A neutral Cr-on-Mo antisite (Cr_Mo) in MoCr2Si6 (space group No. 21) (periodic cell with 36 atoms) was studied in TPSS, where its calculated width of the largest electronic gap close to E_F equals 0.309 eV and its calculated E_LUMO − E_HOMO equals 0.309 eV.
Within PET-MAD-S 1.6 (machine-learned potential), RbKAl2F8 (space group No. 65) is found to have a ΔH_f of -3.67 eV per atom.
Within optB88-vdW, a sheet of InGaSeTe (space group P3m1) (3 layers) (remark: doubtful) is found to have a conduction band minimum below the vacuum level of 4.74 eV.
germanium-I(111) (film thickness: 10.0 Å, termination: H) was studied in DFT-PBEsol, where its ionisation energy equals 4.48 eV.